Simulation summary

With rev-vdW-DF2, we obtain for the reaction CH2NH* → CHNH* + H* on Si-terminated C49-TiSi2(021) (axes a < c < b) (remark: not checked against measurements; the surface itself rearranges) a ΔE_r (each adsorbed species calculated separately) of 0.11 eV.
With RPBE//rev-vdW-DF2, we obtain for the reaction AlH(N(CH3)2)2* → Al(N(CH3)2)2* + H* on Al-terminated θ-CuAl2(001) (remark: this method puts whole depositions too far uphill) a ΔE_r (each adsorbed species calculated separately) of 0.23 eV.
Calculations on the bond scission of adsorbed CH₃CH₂CH₂CH₂ that gives CH₃CH₂CH₂CH* and H* on ruthenium (10-15) with rev-vdW-DF2 (remark: not checked against measurements) yield a ΔE_r (each adsorbed species calculated separately) of -0.17 eV.
With r2SCAN+rVV10, we obtain for the reaction O-H* + MoO2Cl2 → O-MoO2Cl* + HCl at a full inhibitor layer of CF3C2H4SH (bound by CF3C2H4SH + OH* → C3H4SF3* + H2O; 2.7 per nm²) on amorphous Al₂O₃ with 7.2×10¹⁴ OH/cm² (surface cell area 1.11 nm²) (remark: not checked against measurements; one patch of a glass that a learned potential made; the slab has a lower form) a ΔE_rxn (separated reactants → adsorbed products) of -0.25 eV.
Calculations on *SiIN(C(CH₃)(NCH₃))(CH₃) → *Me-amd + *SiI on CoSi₂(111) (Si-term.) (Me-amd: N,N'-dimethylacetamidinate) with r2SCAN+rVV10//rev-vdW-DF2 (remark: not checked against measurements) yield a ΔE_r (each adsorbed species calculated separately) of -0.06 eV.
With RPBE//rev-vdW-DF2, we obtain for the bond scission of adsorbed CH₃C(CH₂)NH₂ that gives CH₃C(CH)NH₂* and H* on rhodium (111) (remark: not checked against measurements) a ΔE_r (each adsorbed species calculated separately) of -0.13 eV.
Calculations on the reaction [C5H4N]* + HfI4 → I* + [C5H4N]HfI3* at a full inhibitor layer of pyridine (bound by pyridine → C5H4N* + ½ H2; 4.7 per nm²) on bare (110) face of tungsten (surface cell area 1.48 nm²) with optB88-vdW//r2SCAN+rVV10 (remark: not checked against measurements) yield a ΔE_rxn (separated reactants → adsorbed products) of 1.16 eV.
With rev-vdW-DF2, we obtain for the reaction MoH2(EtCp)2* → MoH2(cyclo[C(CH2CH2)CHCHCHCH])(EtCp)* + H* on Mo(110) (remark: this method puts whole depositions too far uphill) a ΔE_r (each adsorbed species calculated separately) of -0.48 eV.